Simulation summary

Q: What does r²SCAN give for Eu2Zn2GeSi [P-6m2]?
A: The site moments (Eu) is 6.81 μB, the site moments (Ge) is -0.06 μB and the site moments (Si) is -0.07 μB.

Task: estimate the HSE result for Pt₂Te₃Se [C2/m].
Answer: computed band gap 0.00 eV

Q: What does r2SCAN+U give for MgMnAs2O7 [P21/c]?
A: The mean Bader charge (Mg) is 1.78 e, the mean Bader charge (Mn) is 1.60 e, the mean Bader charge (As) is 2.88 e and the mean Bader charge (O) is -1.31 e.

Task: estimate the r²SCAN result for Ti₂NiRh₂ intermetallic [Cmc2₁].
Answer: unscreened plasma energy of free electrons 2.09 eV, least unscreened plasma energy over polarisations 1.90 eV, lowest plasmon 12.56 eV, sunlight absorbed by an opaque piece 40 %, daylight through a 10 nm film 15 % and width of hyperbolic range 0.00 eV

Task: estimate the r2SCAN+rVV10 result for UO(P₂O₇) [C2/m].
Answer: electron density of states mass 37 m_e, effective density of conduction states at 300 K 5.6e+21 per cm³, distance to the next conduction band 0.01 eV, hole mass 20 m_e, hole mass within layers 21 m_e and hole density of states mass 17 m_e

Q: What does r²SCAN give for TlSc₃N₂ (thallium scandium nitride) [P6₃/mmc]?
A: The resistivity times mean free path along worst axis is 231 ×10⁻¹⁶ Ω m².

Q: What does r2SCAN+rVV10 give for Tl₂Cu₂PuSe₄ (thallium copper plutonium selenide) [C2/m]?
A: The nearest neighbours (Cu–Se) is 2.44 Å, the nearest neighbours (Pu–Se) is 2.83 Å and the nearest neighbours (Tl–Se) is 3.25 Å.

Q: What does r2SCAN+U give for Rb₂USCl₅ [I4mm]?
A: The mean electron effective mass is 7.40 m_e.

Q: What does r²SCAN give for TaFeIrPt intermetallic [Pmmm]?
A: The elastic constant (C11) is 368 GPa, the elastic constant (C12) is 186 GPa, the elastic constant (C13) is 210 GPa, the elastic constant (C22) is 451 GPa, the elastic constant (C23) is 181 GPa and the elastic constant (C33) is 383 GPa.

Q: What does r2SCAN+rVV10 give for C₂₁H₁₆OS [P-1]?
A: The mean electron effective mass is 4.90 m_e.

Q: What does r²SCAN give for TiVCAs [P6₃mc] (remark: metallic, and in good metals electrons carry most of the heat)?
A: The bulk over shear modulus is 1.47, the longitudinal sound speed is 7.79 km/s, the transverse sound speed is 4.65 km/s, the mean sound speed is 5.15 km/s, the Debye temperature is 661 K and the minimum lattice thermal conductivity is 1.8 W/(m K).

Task: estimate the r²SCAN result for Na₂MnS₃ (sodium manganese sulfide) [C2/m].
Answer: net magnetic moment 0.00 μB/atom

Task: estimate the r²SCAN result for CrPd₃Cu₂ intermetallic [Cmmm].
Answer: electrons per atom (filled shells, Cr 3d) 4.9, band centre from the Fermi level (filled shells, Cr 3d) -1.83 eV, electrons per atom (filled shells, Pd 4d) 9.4, band centre from the Fermi level (filled shells, Pd 4d) -2.92 eV, electrons per atom (filled shells, Cu 3d) 9.8 and band centre from the Fermi level (filled shells, Cu 3d) -2.22 eV

Task: estimate the HSE result for Ba₉Ge₄O [I4/m].
Answer: computed least direct gap 0.56 eV and computed band gap with spin-orbit coupling 0.44 eV

Task: estimate the r2SCAN+rVV10 shifted to the HSE06 gap result for NaYbCl₄ (sodium ytterbium chloride) [P2/c].
Answer: refractive index at 589 nm (at 36° from c) 1.69, refractive index at 589 nm (at 4° from b) 1.74 and refractive index at 589 nm (at 37° from a) 1.75

Task: estimate the r²SCAN result for CaY₂Au₄In intermetallic [R-3m].
Answer: field gradient Vzz (In) 2.71 ×10²¹ V/m², field gradient's asymmetry (In) 0.00, quadrupole coupling size (In) 50.5 MHz and highest NQR line (In) 8.42 MHz

Q: What does r²SCAN give for Mo₃Cr intermetallic [Cmmm]?
A: The reflectance (450 nm) is 58 %, the reflectance (550 nm) is 58 %, the reflectance (633 nm) is 61 % and the reflectance (650 nm) is 61 %.

Q: What does r2SCAN+rVV10 give for K₅USe₅ (potassium uranium selenide) [C2/m]?
A: The mean electron effective mass is 4.30 m_e.

Q: What does r2SCAN+U shifted to the HSE06 gap give for Mn₂Ge₂O₇ [C2/m]?
A: The refractive index at 589 nm (at 24° from c) is 1.97, the refractive index at 589 nm (along b) is 2.09 and the refractive index at 589 nm (at 17° from a) is 3.35.

Task: estimate the r2SCAN+rVV10 result for In₃Te (indium telluride) [P6₃/mmc].
Answer: nearest neighbours (In–In) 3.32 Å and nearest neighbours (In–Te) 3.32 Å

Q: What does r2SCAN+U give for Sr₃Fe₂MoO₉ (strontium iron molybdenum oxide) [C2/m]?
A: The nearest neighbours (Fe–O) is 1.90 Å, the nearest neighbours (Mo–O) is 1.90 Å and the nearest neighbours (Sr–O) is 2.55 Å.

Task: estimate the r2SCAN+U result for RbAcCuO3 [C2/m].
Answer: computed least direct gap 1.70 eV and computed band gap with spin-orbit coupling 1.61 eV

Q: What does HSE give for C₁₇H₁₂BrFN₂O₂ [P-1]?
A: The computed least direct gap is 3.08 eV and the computed band gap with spin-orbit coupling is 2.83 eV.

Task: estimate the r²SCAN result for Pd₁₂Cu₆Al intermetallic [R-3].
Answer: states at the Fermi level per eV per atom of its element (Pd 4d) 0.79, states at the Fermi level per eV per atom of its element (Cu 3d) 0.18 and states at the Fermi level per eV per atom of its element (Al 3p) 0.17